## Ru4NiPdAl4 in Amm2, -1.5% uniaxial strain along [001]
WC results
density of states within about 0.2 eV of the Fermi energy: 1.074 states/eV per atom

## tetragonal TaMoN in P4/nmm, #129
DFT-HSE06 results
density of states within about 0.2 eV of the Fermi energy: 0.216 states/eV per atom

## cubic MgTiRuIr in F-43m, #216, (111)-plane biaxial strain: +1%
DFT (LDA) results
density of states within about 0.2 eV of the Fermi energy: 0.718 states/eV per atom
Fermi velocity averaged over the Fermi surface: 4.353 10⁵ m/s

## trigonal ordered PtSe1.5Te0.5 in P3m1, #156, at a pressure of 0.5 GPa
DFT (LDA) results
density of states within about 0.2 eV of the Fermi energy: 0.314 states/eV per atom

## rhombohedral Ca2RuGa3 in R-3m, #166
WC results
density of states within about 0.2 eV of the Fermi energy: 0.633 states/eV per atom

## tetragonal ordered ScAl0.5Ga0.5 in P4/mmm, #123, at the lattice parameters of Sc2ZnGa
r²SCAN+rVV10 results
density of states within about 0.2 eV of the Fermi energy: 0.379 states/eV per atom
Fermi velocity averaged over the Fermi surface: 4.308 10⁵ m/s

## hexagonal W2AlC in P6_3/mmc, #194
AM05 results
density of states within about 0.2 eV of the Fermi energy: 0.604 states/eV per atom

## Hf3S2Se2Te2 in P3m1, -2.25% biaxial strain in the (0001) plane, other dimensions held
r²SCAN+D3(BJ) results
density of states within about 0.2 eV of the Fermi energy: 0.205 states/eV per atom
ΔE vs. the undeformed cell: 11.51 meV/atom
average in-plane stress (tensile positive): -3.156 GPa

## Ag2ZnPbSe4 in I-42m, at 3 GPa
PBEsol+D3(BJ) results
density of states within about 0.2 eV of the Fermi energy: 0.264 states/eV per atom

## B2 TiRu in Pm-3m, #221
OFR2 results
density of states within about 0.2 eV of the Fermi energy: 0.233 states/eV per atom
Fermi velocity averaged over the Fermi surface: 7.243 10⁵ m/s

## Sc2ZrIn in P4/mmm, +2% biaxial strain in the (001) plane
DFT (LDA) results
density of states within about 0.2 eV of the Fermi energy: 1.002 states/eV per atom
Fermi velocity averaged over the Fermi surface: 2.924 10⁵ m/s
ΔE vs. the undeformed cell: 2.802 meV/atom
average in-plane stress (tensile positive): 1.261 GPa

## inverse Heusler Mn2RuSn
DFT-PBEsol results
remark: doubtful
density of states within about 0.2 eV of the Fermi energy: 0.558 states/eV per atom
Fermi velocity averaged over the Fermi surface: 1.883 10⁵ m/s
spin polarization P close to the Fermi level: 84.21 %
max. atomic spin moment ms: 3.177 μ_B

## monoclinic In4Sn in C2/m, #12, (001)-plane biaxial strain: +1.5%
DFT-r2SCAN results
density of states within about 0.2 eV of the Fermi energy: 0.437 states/eV per atom
average in-plane stress (tensile positive): 1.137 GPa

## hexagonal ZrAuAl in P6_3/mmc, #194, -1.5% axial strain in the [11-20] direction
DFT (LDA) results
density of states within about 0.2 eV of the Fermi energy: 0.722 states/eV per atom

## Ca2N2S in C2/c, -0.8% uniaxial strain along [010]
TASK results
density of states within about 0.2 eV of the Fermi energy: 0.452 states/eV per atom

## rhombohedral CaPdAgGa in R3m, #160
DFT-r2SCAN results
density of states within about 0.2 eV of the Fermi energy: 0.465 states/eV per atom
Fermi velocity averaged over the Fermi surface: 7.433 10⁵ m/s
directionally averaged bare plasma frequency: 6.395 eV
basal-plane Drude plasma energy ħω_p: 7.262 eV
Drude plasma energy ħω_p along the c axis: 4.151 eV
(ρλ)_avg over directions: 10.49 10⁻¹⁶ Ω m²